Simulation summary

- ScZrRuRh in F-43m: HSE calculated bandgap 0.00 eV